Computed values

## α-cristobalite SiO2(101) surface with 4.9 single silanol groups per nm², band of the O-H stretch of weakly hydrogen-bonded OH bonded to Si (the higher in wavenumber of 2 such; 2 modes per cell) at the reacting site before the step O-H* + SiH2I2 → O-SiH2I* + HI, 1.6 nm² surface cell
r2SCAN+rVV10 results
average length of the bonds undergoing the stretching vibration: 0.964 Å
Cartesian IFC between the bonded atoms in the bond direction: 48.9 eV/Å²
HB length (H...O): 2.55 Å